Formula  Theory  Remark  Result
Σ17(334)[1-10] symmetric tilt grain boundary of fcc aluminum  r2SCAN  not checked against measurements  W$_{sep}$ referenced to bulk-cut surfaces after relaxation 1.48 J m⁻²; bulk work of separation W$_{sep}$ for the same planes as the GB 1.99 J m⁻²
(-211) twin plane in monoclinic HfO$_{2}$  r2SCAN  not checked against measurements  W$_{sep}$ referenced to bulk-cut surfaces after relaxation 1.72 J m⁻²; bulk work of separation W$_{sep}$ for the same planes as the GB 3.17 J m⁻²
(30-32) twin boundary in TaN with the WC structure  r2SCAN  not checked against measurements; a lower structure may exist  W$_{sep}$ referenced to bulk-cut surfaces after relaxation 3.88 J m⁻²
Σ = 17 [1-10](223) symmetrical tilt boundary in NaCl-type HfN  r2SCAN  not checked against measurements; a lower structure may exist; may depend on the cell's size  W$_{sep}$ referenced to bulk-cut surfaces after relaxation 3.39 J m⁻²
Σ37 (743)[-111] symmetric tilt grain boundary in bcc W  r2SCAN  not checked against measurements; may depend on the cell's size  W$_{sep}$ referenced to bulk-cut surfaces after relaxation 5.55 J m⁻²
Σ17 (410)[001] symmetric tilt grain boundary in rutile TiO2  r2SCAN  not checked against measurements; may depend on the cell's size  W$_{sep}$ referenced to bulk-cut surfaces after relaxation 1.25 J m⁻²
Σ7 (321)[-111] symmetric tilt grain boundary in rock-salt TiC  r2SCAN  not checked against measurements  W$_{sep}$ referenced to bulk-cut surfaces after relaxation 5.35 J m⁻²; bulk work of separation W$_{sep}$ for the same planes as the GB 7.90 J m⁻²
Σ7 (41-50)[0001] symmetric tilt grain boundary in hcp Hf  r2SCAN  not checked against measurements; a lower structure may exist; may depend on the cell's size; the boundary is a wide layer  W$_{sep}$ referenced to bulk-cut surfaces after relaxation 3.50 J m⁻²
Nb (bcc) Sigma 11 CSL grain boundary (symmetric tilt, plane (113), rotation axis [1-10])  r2SCAN  not checked against measurements  W$_{sep}$ referenced to bulk-cut surfaces after relaxation 3.99 J m⁻²; bulk work of separation W$_{sep}$ for the same planes as the GB 5.12 J m⁻²
Σ59 (7-13)[11-2] symmetric tilt grain boundary in rock-salt TaC  r2SCAN  not checked against measurements  W$_{sep}$ referenced to bulk-cut surfaces after relaxation 3.07 J m⁻²; bulk work of separation W$_{sep}$ for the same planes as the GB 5.42 J m⁻²
the (102)[010] symmetric tilt grain boundary in β-Sn  r2SCAN  not checked against measurements; r2SCAN puts another bulk phase lower; a lower structure may exist; may depend on the cell's size  W$_{sep}$ referenced to bulk-cut surfaces after relaxation 0.68 J m⁻²
(21-32) twin boundary in MoP with the WC structure  r2SCAN  not checked against measurements  W$_{sep}$ referenced to bulk-cut surfaces after relaxation 2.65 J m⁻²; bulk work of separation W$_{sep}$ for the same planes as the GB 4.61 J m⁻²